{"formula": "Li5PO", "sg": "F-43m, No. 216", "xc": "PBE", "average electron effective mass [m0]": 0.13}
{"formula": "GaInSc2O6", "sg": "P-3m1, No. 164", "case": "+3% uniaxial strain along [11-20], other dimensions held", "xc": "PBEsol", "average electron effective mass [m0]": 0.26}
{"formula": "InScN2", "sg": "P4/mmm, No. 123", "xc": "PW91", "average electron effective mass [m0]": 0.12}
{"formula": "SnSiO4", "sg": "F-43m", "xc": "revPBE", "average electron effective mass [m0]": 0.50}
{"formula": "AgCsFCl", "sg": "P4/mmm, No. 123", "xc": "PBEsol", "average electron effective mass [m0]": 0.43}
{"formula": "Sn3HfO8", "sg": "C2/m, No. 12", "xc": "PBEsol", "average electron effective mass [m0]": 0.27}
{"formula": "Sn2SSe3", "sg": "P3m1", "xc": "mBJ", "average electron effective mass [m0]": 0.35}
{"formula": "GeSi5N8", "sg": "Pm", "case": "-0.75% biaxial strain in the (100) plane", "xc": "LDA", "remark": "doubtful", "average electron effective mass [m0]": 0.84}
{"formula": "ZnCdS2", "sg": "P3m1, No. 156", "xc": "r2SCAN", "average electron effective mass [m0]": 0.18}
{"formula": "hexagonal diamond (carbon)", "case": "-0.8% biaxial strain in the (0001) plane", "xc": "revPBE+D3(BJ)", "average electron effective mass [m0]": 0.35, "measured": "unstrained C (diamond, Fd-3m): electron mass = 0.386 m_e (single crystal, conductivity, time-resolved cyclotron resonance)"}
{"formula": "AlGa3N4", "sg": "P3m1, No. 156", "xc": "PBEsol", "average electron effective mass [m0]": 0.20}
{"formula": "rock-salt RbH", "sg": "Fm-3m", "case": "-0.75% biaxial strain in the (001) plane", "xc": "PBE", "remark": "doubtful: the differences between the cells may be largely numerical noise or rounding", "average electron effective mass [m0]": 0.48}
{"formula": "SrAl2HfO6", "sg": "Imm2", "xc": "PBE", "average electron effective mass [m0]": 1.20}
{"formula": "W2SeTe3", "sg": "P-3m1, No. 164", "xc": "rev-vdW-DF2", "remark": "doubtful", "average electron effective mass [m0]": 0.54}
{"formula": "Hf3ZrS8", "sg": "P-4m2", "case": "on the lattice of Hf3TiS8", "xc": "PBE", "average electron effective mass [m0]": 0.47}
{"formula": "TiSnSr2O6", "sg": "Fm-3m, No. 225", "xc": "PBE", "remark": "doubtful", "average electron effective mass [m0]": 3.26}
{"formula": "GeSi2", "sg": "C2/m, No. 12", "xc": "r2SCAN", "remark": "doubtful", "average electron effective mass [m0]": 0.21}
{"formula": "ilmenite-type lithium tantalate", "xc": "LDA", "average electron effective mass [m0]": 2.84}
{"formula": "HfZrO4 (HZO)", "sg": "Pmmn, No. 59", "xc": "PBEsol", "average electron effective mass [m0]": 0.89}
{"formula": "ScCuF4", "sg": "R-3m, No. 166", "xc": "r2SCAN", "average electron effective mass [m0]": 0.60}
{"formula": "CdSnCs2I6", "sg": "P4/m, No. 83", "case": "+1.5% biaxial strain in the (100) plane", "xc": "PBE", "remark": "doubtful", "average electron effective mass [m0]": 0.37}
{"formula": "PbCdO2", "sg": "P4mm, No. 99", "case": "at 3 GPa", "xc": "rev-vdW-DF2", "average electron effective mass [m0]": 0.61}
{"formula": "Cs2ScTlCl6", "sg": "Fm-3m", "case": "+1.6% biaxial strain in the (001) plane, other dimensions held", "xc": "LDA", "average electron effective mass [m0]": 1.28}
{"formula": "CHfSiO6", "sg": "P1, No. 1", "case": "+3% biaxial strain in the (100) plane", "xc": "SCAN", "remark": "doubtful", "average electron effective mass [m0]": 2.23}